Computed values

Within r2SCAN+U, Cr2O2(PO4)(P2O7) in P21/c is found to have an avg. Bader charge (Cr) of 2.27 e, an avg. Bader charge (P) of 3.89 e and an avg. Bader charge (O) of -1.25 e.
Within r2SCAN, ZrNi5P2 in Immm is found to have an avg. Bader charge (Zr) of 1.78 e, an avg. Bader charge (Ni) of -0.08 e and an avg. Bader charge (P) of -0.69 e.
Na3Cu2O4 in P21/c was studied in r2SCAN, where its avg. Bader charge (Na) equals 0.87 e, its avg. Bader charge (Cu) equals 1.09 e and its avg. Bader charge (O) equals -1.20 e.
Rb3Bi2Br3Cl6 in P321 was studied in r2SCAN+rVV10, where its avg. Bader charge (Rb) equals 0.90 e, its avg. Bader charge (Bi) equals 1.64 e, its avg. Bader charge (Br) equals -0.68 e and its avg. Bader charge (Cl) equals -0.65 e.
Within r2SCAN, Heusler ErPd2Sn is found to have an avg. Bader charge (Er) of 1.64 e, an avg. Bader charge (Pd) of -0.85 e and an avg. Bader charge (Sn) of 0.06 e.
Within r2SCAN, LaTiNbO6 in P-31c is found to have an avg. Bader charge (La) of 2.31 e, an avg. Bader charge (Ti) of 2.34 e, an avg. Bader charge (Nb) of 2.87 e and an avg. Bader charge (O) of -1.25 e.
Within r2SCAN, Zr3InN in Cmcm is found to have an avg. Bader charge (Zr) of 1.20 e, an avg. Bader charge (In) of -1.60 e and an avg. Bader charge (N) of -1.99 e.
Within r2SCAN, CuZnGa in F-43m is found to have an avg. Bader charge (Cu) of -0.45 e, an avg. Bader charge (Zn) of 0.24 e and an avg. Bader charge (Ga) of 0.21 e.
Within r2SCAN, TiCu9 in C2/m is found to have an avg. Bader charge (Ti) of 1.40 e and an avg. Bader charge (Cu) of -0.16 e.
rhombohedral SmFeN was studied in r2SCAN, where its avg. Bader charge (Sm) equals 1.64 e, its avg. Bader charge (Fe) equals 0.07 e and its avg. Bader charge (N) equals -1.51 e.
MgZn in Pm-3m was studied in r2SCAN, where its avg. Bader charge (Mg) equals 1.54 e and its avg. Bader charge (Zn) equals -1.54 e.
RaAuO2 in C2/m was studied in r2SCAN, where its avg. Bader charge (Ra) equals 1.61 e, its avg. Bader charge (Au) equals 0.65 e and its avg. Bader charge (O) equals -1.13 e.
Within r2SCAN, MoPd9Zn2 in P4/mmm is found to have an avg. Bader charge (Mo) of 1.10 e, an avg. Bader charge (Pd) of -0.24 e and an avg. Bader charge (Zn) of 0.54 e.
Within r2SCAN+rVV10, Rb3AlP2 in Ibam is found to have an avg. Bader charge (Rb) of 0.72 e, an avg. Bader charge (Al) of 2.05 e and an avg. Bader charge (P) of -2.11 e.
Within r2SCAN, Zr5Co19P12 in P-62m is found to have an avg. Bader charge (Zr) of 1.75 e, an avg. Bader charge (Co) of 0.03 e and an avg. Bader charge (P) of -0.77 e.
Within r2SCAN+rVV10, Cu2Te2Se5 in C2/m is found to have an avg. Bader charge (Cu) of 0.44 e, an avg. Bader charge (Te) of 0.69 e and an avg. Bader charge (Se) of -0.45 e.